Q: What does r²SCAN give for ordered Sn0.5Si0.5As (No. 122)?
A: The density of states within about 0.2 eV of the Fermi level is 0.086 states/eV per atom.

Q: What does SCAN+rVV10 give for Sc5BiSe4 (Immm) (+1% biaxial strain in the (001) plane)?
A: The density of states within about 0.2 eV of the Fermi level is 0.557 states/eV per atom.

Task: estimate the r²SCAN+rVV10 result for Ga5N4Sb (No. 160).
Answer: density of states within about 0.2 eV of the Fermi level 0.124 states/eV per atom

Task: estimate the LDA result for Ba2CaAu (Pmmn) (-2.4% biaxial strain in the (100) plane).
Answer: density of states within about 0.2 eV of the Fermi level 1.122 states/eV per atom

Q: What does r²SCAN give for Pt2NiAl3 intermetallic (No. 123)?
A: The density of states within about 0.2 eV of the Fermi level is 0.337 states/eV per atom.

Q: What does r²SCAN give for Mn2Hf3Si4 (C2/m) (+2.25% biaxial strain in the (001) plane, other dimensions held)?
A: The density of states within about 0.2 eV of the Fermi level is 0.506 states/eV per atom and the mean in-plane stress, positive in tension is 8.455 GPa.

Task: estimate the r²SCAN result for B2 LuZn.
Answer: density of states within about 0.2 eV of the Fermi level 0.655 states/eV per atom and mean Fermi velocity 5.243 10⁵ m/s

Q: What does OFR2 give for NiTlSe (C2/m)?
A: The density of states within about 0.2 eV of the Fermi level is 0.301 states/eV per atom.